Relaxed structures from a DFT study of the reaction SiH2I2* → SiH2I* + I* on Si-terminated MnP-type RhSi(011) (axes b < a < c) precovered with 4.4 CH2CHCH2 per nm²

They can include metastable forms and reference structures, such as a clean host or a free molecule. Learned potentials proposed many of the starting structures, and made any amorphous part.

A slab (C21H35Rh48Si48), relaxed in rev-vdW-DF2 with the first 48 atoms held:
152
Lattice="13.2151 0 0 -5.5688 11.9845 0 0 0 27.5" pbc="T T F"
Si 12.645 1.027 6
Si 5.431 1.414 6
Si 7.949 4.023 6
Si 0.735 4.41 6
Si 3.253 7.019 6
Si 9.255 7.406 6
Si -1.443 10.016 6
Si 4.559 10.403 6
Rh 10.353 0.718 6.726
Rh 1.421 2.201 6.726
Rh 5.657 3.714 6.726
Rh 9.94 5.197 6.726
Rh 0.961 6.71 6.726
Rh 5.244 8.194 6.726
Rh -3.735 9.707 6.726
Rh 0.548 11.19 6.726
Rh 3.475 0.243 6.992
Rh 7.711 1.756 6.992
Rh -1.221 3.239 6.992
Rh 3.015 4.752 6.992
Rh 7.298 6.235 6.992
Rh -1.681 7.748 6.992
Rh 2.602 9.231 6.992
Rh 6.838 10.744 6.992
Si 3.701 2.543 7.718
Si 9.702 2.93 7.718
Si -0.995 5.539 7.718
Si 5.006 5.926 7.718
Si 7.524 8.535 7.718
Si 0.31 8.922 7.718
Si 2.828 11.531 7.718
Si -4.386 11.918 7.718
Si 0.161 2.173 8.795
Si 6.162 2.559 8.795
Si 8.68 5.169 8.795
Si 1.466 5.556 8.795
Si 3.984 8.165 8.795
Si -3.23 8.552 8.795
Si -0.712 11.161 8.795
Si 5.289 11.548 8.795
Rh 6.848 0.35 9.521
Rh 11.084 1.863 9.521
Rh 2.152 3.346 9.521
Rh 6.388 4.859 9.521
Rh -2.544 6.343 9.521
Rh 1.692 7.856 9.521
Rh 5.975 9.339 9.521
Rh -3.004 10.852 9.521
Rh 8.431 2.926 9.717
Rh -0.458 4.403 9.741
Rh -0.955 8.937 9.701
Rh 3.343 10.377 9.748
Rh 7.57 11.908 9.714
Rh 4.244 1.416 9.827
Rh 3.752 5.939 9.753
Rh 8.079 7.415 9.755
Si -0.301 6.731 10.438
Si 9.101 0.719 10.458
Si 1.965 1.054 10.494
Si 4.428 3.737 10.515
Si 10.437 4.088 10.461
Si 5.798 7.061 10.473
Si 8.283 9.702 10.515
Si 1.063 10.06 10.483
Si 11.666 0.714 11.648
Si 0.921 3.344 11.636
Si 4.778 9.386 11.622
Si 5.637 0.383 11.652
Si 6.895 3.806 11.705
Si 9.415 6.383 11.705
Si 2.189 6.715 11.651
Si -2.474 9.834 11.707
Rh -1.431 3.081 12.147
Rh -1.721 7.537 12.137
Rh 7.685 1.558 12.202
Rh 2.98 4.523 12.223
Rh 7.085 6.143 12.228
Rh 6.83 10.51 12.183
Rh 2.469 9.047 12.321
Rh 0.677 1.076 12.392
Rh 0.236 5.482 12.396
Rh 4.41 7.081 12.42
Rh -0.181 10.086 12.433
Rh 4.087 11.558 12.415
Rh 3.371 0.154 12.493
Rh 9.183 4.111 12.452
Rh 4.965 2.564 12.579
Rh 8.816 8.541 12.604
Si 9.914 1.884 13.045
Si -2.019 5.258 13.197
Si 0.429 7.862 13.191
Si 6.508 8.29 13.214
Si 2.517 2.423 13.347
Si -4.219 10.94 13.308
Si 1.806 11.195 13.312
Si 5.194 4.961 13.355
H 6.845 1.36 14.227
C 3.337 8.994 14.339
C 6.051 2.069 14.436
C 4.121 0.329 14.54
C 4.28 7.906 14.459
H 3.824 9.957 14.533
C 0.107 5.749 14.641
H -2.344 8.267 14.625
H -0.766 11.466 14.643
C 4.732 1.652 14.692
C -3.399 7.98 14.653
H 0.89 4.995 14.759
H 9.595 6.921 14.79
H 3.838 6.975 14.841
H 6.429 2.956 14.922
H 0.805 3.095 14.93
C 5.66 8.266 14.93
H 2.442 8.869 14.948
H 7.69 4.509 15.031
C -1.29 5.315 14.987
C 0.523 7.14 14.979
C 8.841 8.906 14.985
C 1.672 2.446 15.13
C -4.127 10.369 15.149
H 3.256 0.216 15.2
H 1.261 1.428 15.245
H 4.16 2.363 15.295
C 5.521 4.968 15.279
H 7.894 8.514 15.349
C 1.792 11.319 15.292
H -1.323 4.281 15.369
H 1.552 7.186 15.366
H 6.903 0.3 15.543
H 6.121 7.474 15.531
H 5.696 9.221 15.479
H -3.148 10.556 15.615
H 2.844 11.407 15.615
H 5.049 4.069 15.703
C 6.971 5.042 15.67
H 4.968 5.795 15.746
H -1.794 5.992 15.694
H -0.149 7.649 15.687
H -4.91 10.856 15.749
H 0.049 10.058 15.808
C 1.076 10.297 16.112
C 2.369 2.847 16.387
H 2.107 4.965 16.368
C 7.459 5.713 16.72
C 2.509 4.087 16.877
H 8.527 5.711 16.947
H 2.803 2.023 16.968
C 1.565 9.699 17.205
H 6.813 6.278 17.398
H 2.581 9.896 17.557
H 3.037 4.263 17.815
H 0.97 8.988 17.781
